DFT results

- Ag5Zn4In (space group P4/mmm): r²SCAN imaginary part of the interband dielectric function at 0.5 eV 72, imaginary part of the interband dielectric function at 0.75 eV 26, imaginary part of the interband dielectric function at 1 eV 11, imaginary part of the interband dielectric function at 1.25 eV 10, imaginary part of the interband dielectric function at 1.5 eV 15, imaginary part of the interband dielectric function at 2 eV 17
- tetragonal GdZnSn2 (space group P4/nmm): r²SCAN modulus of the Gd atomic spin moment with SO coupling 7.12 μ_B
- orthorhombic LuNi2SiH (space group Cmcm): r²SCAN absolute value of the nuclear quadrupole coupling constant of hydrogen 0.062 MHz, highest pure quadrupole resonance frequency of hydrogen 0.047 MHz
- Pd2PtGe (space group P4/mmm): r²SCAN partial DOS of Pd 4d states at EF per eV and Pd atom 0.26, partial DOS of Pt 5d states at EF per eV and Pt atom 0.34, partial DOS of Ge 4s states at EF per eV and Ge atom 0.014, partial DOS of Ge 4p states at EF per eV and Ge atom 0.073
- monoclinic BiGa2CrO6 (space group C2/c): HSE size of the largest magnetic moment inside any chromium atomic sphere 2.47 μ_B
- orthorhombic La2NiSn4 (space group Amm2): r²SCAN (remark: metallic, and in good metals electrons carry most of the heat) ratio of bulk to shear moduli (K/G) 1.74, longitudinal wave velocity 3.98 km/s, shear sound velocity 2.27 km/s, Debye sound velocity vD 2.52 km/s, ΘD 252 K, minimum phonon thermal conductivity 0.53 W/m·K
- hexagonal KCrO2 (space group P63/mmc): r²SCAN+U effective mass of electrons 3.00 m₀
- monoclinic Y6BiSb3Se2 (space group C2/m): r²SCAN+rVV10 stiffness matrix element C46 -10.0 GPa
- SrAg2MgF6 (space group P21/c): r²SCAN electron DOS mass mde 0.52 m₀, effective density of states in the conduction band at room temperature 9.4e+18 per cm³, energy separation to the next conduction band 2.00 eV, hole eff. mass 12 m₀, valence-band density-of-states effective mass 12 m₀, Nv at room temperature 1e+21 per cm³
- TaNi2P (space group Pnma): r²SCAN N(EF) including spin-orbit coupling 0.19 per eV per atom, cohesive energy Ec including the spin-orbit interaction 5.65 eV per atom
- tetragonal ErMgSn (space group I4/mmm): r²SCAN electron count per formula unit in the interstitial region 0.06
- orthorhombic CaLaCuSeS2 (space group Cmcm): r²SCAN stiffness matrix element C11 125 GPa, stiffness matrix element C12 32.5 GPa, stiffness matrix element C13 17.4 GPa, stiffness matrix element C22 65.1 GPa, stiffness matrix element C23 30.9 GPa, stiffness matrix element C33 90.8 GPa
- Nb4Au2CN (space group P-3m1): r²SCAN N(EF) 0.49 per eV per atom
- rhombohedral Ba2Pd6SnAs (space group R-3m): r²SCAN heat of formation -0.69 eV per atom
- Pb2GeI6 (space group R-3m): r²SCAN+rVV10 shifted to the HSE06 gap calculated E_onset − Eg 0.60 eV, optical absorption edge at 10 μm⁻¹ (direct transitions only) 3.36 eV, α_direct at λ = 589 nm 0.00 per μm, ideal solar cell efficiency for a 0.5 μm thick absorber with direct absorption only 6.0 %
- BaMg2ZnSe4 (space group Cmcm): r²SCAN+rVV10 cell volume per atom 24.1 Å³/atom